DFT results

* CoLa₂Ru₂ (Immm): DFT (r2SCAN) La 5d orbital occupancy per atom 2.2, occupied La 5d band centre relative to E_F -2.18 eV, La 4f orbital occupancy per atom 0.2, occupied La 4f band centre relative to E_F -1.59 eV, Co 3d orbital occupancy per atom 7.6, occupied Co 3d band centre relative to E_F -2.84 eV
* Co₃Mn₄Pt (Pmmm): DFT (r2SCAN) atomic volume 12.4 A^3/atom
* Cl₆Cu₂KMn (C2/c): r²SCAN+U+rVV10 DOS at the Fermi level 0.68 per eV per atom
* Cu₂HfS₄Tl₂ (C2/m): DFT (r2SCAN) calculated SOC-corrected minimum direct gap 0.59 eV
* Ga₃Ge₂In₃Pt (P-62m): DFT (r2SCAN) NN Pt–Ga separation 2.68 Å, NN Ga–Ge separation 2.75 Å, NN Pt–In separation 2.79 Å
* Ce₂EuK₃O₆ (C2/m): r²SCAN+U ρλ figure of merit along the worst transport axis 432 ×10⁻¹⁶ Ω m², degree of spin polarization of the current 100 %
* ErPd₃S₄ (Pm-3n): DFT (r2SCAN) abs. cross section per particle volume (small sphere in water, 400–700 nm) 13 μm²/μm³, abs. cross section per particle volume (small sphere in water, 700–1350 nm) 4.8 μm²/μm³
* Fr5PaO5 (C2/m): r²SCAN with spin–orbit coupling spin-orbit-induced spin splitting in the valence band 0.00 meV, linear spin-splitting coefficient for holes 0.00 eV Å, spin splitting Δ_CB 0.00 meV, k-linear conduction-band spin-splitting coefficient 0.00 eV Å
* AuC₂Sc₄Si (P-6m2): DFT (r2SCAN) V_zz at the Si nucleus -9.37 ×10²¹ V/m², asymmetry parameter of the electric field gradient at Si 0.00, V_zz at the C nucleus 0.60 ×10²¹ V/m², asymmetry parameter of the electric field gradient at C 0.00
* CCs₂I₁₈Zr₇ (R-3): r²SCAN+rVV10 shifted to the HSE06 gap index of refraction at 589 nm for light polarized perpendicular to the c-axis 2.77, refractive index n_c at 589 nm 2.73
* Ra₆S₅ (C2/m): r²SCAN+rVV10 ρλ figure of merit along the worst transport axis 164 ×10⁻¹⁶ Ω m²
* N₂ScTa (R3m): DFT (r2SCAN) abs. cross section per particle volume (small sphere in water, 400–700 nm) 12 μm²/μm³, abs. cross section per particle volume (small sphere in water, 700–1350 nm) 0.63 μm²/μm³
* Ba2PtSn3 (Pmm2): DFT (r2SCAN) avg. Bader charge (Ba) 1.31 e, avg. Bader charge (Pt) -1.32 e, avg. Bader charge (Sn) -0.43 e
* GaGe₃Ni₄Sr₂ (P-4m2): DFT (r2SCAN) ρλ figure of merit along the worst transport axis 24.6 ×10⁻¹⁶ Ω m²
* beta-lanthanum scandium borate (R32): DFT (r2SCAN) V_zz at the La nucleus -29.4 ×10²¹ V/m², asymmetry parameter of the electric field gradient at La 0.00, magnitude of e²qQ/h at the La site 146 MHz, highest ν_NQR(La) 31.4 MHz, V_zz at the Sc nucleus -4.77 ×10²¹ V/m², asymmetry parameter of the electric field gradient at Sc 0.37
* Co₂RhSe₆ (C2/m): DFT (r2SCAN) atomic volume 18.0 A^3/atom
* Cl₆Na₂RbSb (R3): hybrid DFT (HSE06) calculated band gap 4.49 eV
* PaRbS₃ (Pm-3m): r²SCAN with spin–orbit coupling electronic band gap at the r2SCAN+SOC level 1.22 eV
* K2Na2OsO6 (C2/m): DFT (r2SCAN) density of states effective mass for electrons 2.3 mₑ, effective density of states at the conduction band edge at 300 K 8.7e+19 cm^-3, CB1–CB2 separation 0.30 eV, valence-band hole effective mass 13 mₑ, valence band DOS mass 11 mₑ, N_V (300 K) 8.9e+20 cm^-3
* Gd₃Lu₅O₁₂ (P1): DFT (r2SCAN) N_V (300 K) 1.6e+20 cm^-3, E(VB) − E(VB−1) in the spin channel of the valence-band maximum 0.00 eV, energy separation between the spin-up and spin-down valence-band maxima 0.07 eV
* As₂HgK₂Zn (P-6m2): hybrid DFT (HSE06) calculated E_g^SOC 0.28 eV
* Hf6C3O2N (C2/m): DFT (r2SCAN) abs. cross section per particle volume (small sphere in water, 400–700 nm) 40 μm²/μm³, abs. cross section per particle volume (small sphere in water, 700–1350 nm) 4.1 μm²/μm³
* GdO₁₂Y₇ (I2₁2₁2₁), 155Gd Mössbauer effect: DFT (r2SCAN) isomer shift δ at the Gd site referred to a source embedded in SmPd₃ 0.48 mm/s, eQV_zz(Gd) -6.49 mm/s, V_zz at the Gd nucleus -14.8 ×10²¹ V/m², asymmetry parameter of the electric field gradient at Gd 0.53
* Bi₆O₁₈Ti₃W (P1): DFT (r2SCAN) hole effective mass at 4° from the a axis 3.3 mₑ, hole effective mass at 4° from the b axis 7.9 mₑ, effective hole mass along a direction tilted 2° from the normal to the a–b plane 44 mₑ
* Ba3Pd4P4 (Pmmm): DFT (r2SCAN) L* value 64, colour parameter a* 0.00, CIELAB b* (+ yellow, − blue) -2, CIELAB chroma C* 2
* At₂BrLa (Cmcm): r²SCAN+rVV10 Br 4p-band center vs. VBM (occupied states) -2.60 eV
* GTOS (I4/mmm): DFT (r2SCAN) atomic volume 15.1 A^3/atom
* N₂O₃Zr₃ (Cm): DFT (r2SCAN) electron effective mass along [010] 0.48 mₑ, electron effective mass in a direction tilted 19 degrees from the a axis 2.5 mₑ, conduction-band effective mass at 19° from the normal to the (001) plane 10 mₑ
* Cr3B7O13I (F-43c): r²SCAN+U mean Bader atomic volume of chromium 11.1 Å³, mean Bader atomic volume of boron 1.2 Å³, mean Bader atomic volume of oxygen 11.5 Å³, mean Bader atomic volume of iodine 35.5 Å³
* FeNi₆Zn₂ (P-62m): DFT (r2SCAN) magnetic moment on the iron atom 3.01 μB
* AuO₄Pd₂ (I4₁/a): DFT (r2SCAN) heat of formation -0.43 eV per atom
* Br₈Ga₂Ra (C2/m): r²SCAN+rVV10 atomic volume 34.4 A^3/atom